First-principles data

At the r2SCAN meta-GGA level, a (001)-oriented alpha-caesium perrhenate surface (I4<sub>1</sub>/amd, tetragonal) (14.7 Å slab) shows a valence band maximum below the vacuum level of 7.69 eV. At the r2SCAN meta-GGA level, neutral Zn<sub>Au</sub> in Zn<sub>2</sub>AuRu (P4/mmm, tetragonal) (32-atom supercell) shows a density of electronic states g(E) within roughly 0.4 eV on either side of the Fermi level of 0.362 states/eV per atom. At the HISS level, O substituting for C (next to 6 Zr) in Zr5TiC6 (P-1) (1 in 18) shows a density of electronic states g(E) within roughly 0.4 eV on either side of the Fermi level of 0.104 states/eV per atom. At the DFT-LDA level, neutral Si<sub>Ge</sub> in HfGe<sub>2</sub>SiO<sub>8</sub> (C2/m, monoclinic) (24-atom supercell, elemental reference states) (remark: doubtful: it includes the strain energy of another functional's geometry) shows a formation enthalpy of -2.63 eV. According to HSE06 hybrid DFT, In<sub>4</sub>Au<sub>3</sub>AgO<sub>8</sub> (R-3m, rhombohedral) has a density of 9.040 g cm⁻³, a mean nearest-neighbour distance of 2.083 Å, an a-axis lattice constant of 6.629 Å, a cell length c of 18.62 Å, an average nearest-neighbor distance around Ag (CN = 2) of 2.124 Å and an average nearest-neighbor distance around Au (CN = 2) of 2.036 Å. According to DFT-LDA, RbBaBr3 (Pmmn) (remark: doubtful: it includes the strain energy of another functional's geometry) has a formation energy from the elements of -2.26 eV per atom. According to HSE06 hybrid DFT, neutral V<sub>Tl</sub> in Fe<sub>3</sub>Tl<sub>2</sub>S<sub>4</sub> (C2/m, monoclinic) (36-atom supercell) has a density of electronic states g(E) within roughly 0.4 eV on either side of the Fermi level of 0.096 states/eV per atom, a spin polarization near E<sub>F</sub> of -65.26 %, a total magnetization of the cell of 49 μB and a largest local spin magnetic moment μ<sub>spin</sub> of 3.588 μB. According to r2SCAN+D3(BJ), AlIrTh (P-62m, hexagonal) has a density of electronic states g(E) within roughly 0.2 eV on either side of the Fermi level of 0.526 states/eV per atom. At the HSE06 hybrid DFT level, Al<sub>6</sub>Co<sub>5</sub>Fe (Cmmm, orthorhombic) shows a theoretical E<sub>g</sub> of 0.00 eV. According to r2SCAN meta-GGA, the (11-20) surface of NiAgCu2Al6 (P3m1) (8.3 Å film) has an electron work function of 4.68 eV. According to BLYP, the (10-11) surface of Co2ZnSn4 (R-3m) (10.8 Å film) has a density of electronic states g(E) within roughly 0.2 eV on either side of the Fermi level of 0.727 states/eV per atom. According to r2SCAN meta-GGA, neutral V<sub>Sb</sub> in ordered InAs<sub>0.6</sub>Sb<sub>0.4</sub> (C2/m, monoclinic) (30-atom supercell) has a density of electronic states g(E) within roughly 0.4 eV on either side of the Fermi level of 0.405 states/eV per atom. At the HISS level, a (11-20)-oriented Al<sub>3</sub>GaAs<sub>3</sub>Sb surface (P3m1, trigonal) (6.1 Å slab) shows a valence band maximum below the vacuum level of 5.83 eV. According to BEEF-vdW, a (001)-oriented WYN<sub>2</sub> surface (Pnma, orthorhombic) (15.6 Å slab) has a theoretical E<sub>g</sub> of 0.00 eV. According to r2SCAN meta-GGA, Mo substituting for Zr in Zr6InAl (Pm-3) (1 in 24) has a density of electronic states g(E) within roughly 0.4 eV on either side of the Fermi level of 1.074 states/eV per atom. At the SevenNet-0 (machine-learned potential) level, ScCr2Te4 (C2/m) shows a bulk modulus B<sub>0</sub> of 39 GPa. At the optB86b-vdW level, BiTeSe<sub>4</sub> (P2/m, monoclinic) (remark: doubtful: it includes the strain energy of another functional's geometry) shows a formation energy from the elements of -0.09 eV per atom. According to GGA-PBEsol, the (010) surface of PtCu2Al (C2/m) (5.5 Å film) has a density of electronic states g(E) within roughly 0.2 eV on either side of the Fermi level of 0.474 states/eV per atom. According to AM05, Zn<sub>2</sub>AgCuRb<sub>2</sub>S<sub>4</sub> (C2/m, monoclinic) (remark: doubtful: it includes the strain energy of another functional's geometry) has an E<sub>mix</sub> (ref. RbAgZnS<sub>2</sub> and RbCuZnS<sub>2</sub>, both Cmme) of -0.430 meV per atom. At the WC level, a (110)-oriented ZnCsBr<sub>3</sub> surface (C2/m, monoclinic) (7.7 Å slab) shows a valence band maximum below the vacuum level of 6.42 eV. At the HSE06+D3(BJ) level, HfPt4S2Se8 (Cm) (remark: doubtful: it includes the strain energy of another functional's geometry) shows a formation energy from the elements of -0.64 eV per atom. At the HSE06 hybrid DFT level, a (11-20)-oriented CoCuK<sub>2</sub>H<sub>6</sub> surface (P-3m1, trigonal) (5.6 Å slab) shows a separation of the film's two opposite outermost atomic planes of 4.348 Å and a shortest interatomic distance d<sub>min</sub> of 1.565 Å. According to GGA-PBEsol, the (110) surface of MgZrPtPd (F-43m) (6.9 Å film) has a surface energy of 1.48 J/m². According to N12, a (100)-oriented Fr<sub>4</sub>OCl<sub>2</sub> surface (I4/mmm, tetragonal) (8.7 Å slab) (remark: doubtful: the gap is so narrow that the bands may be crossed or inverted) has a theoretical E<sub>g</sub> of 0.07 eV.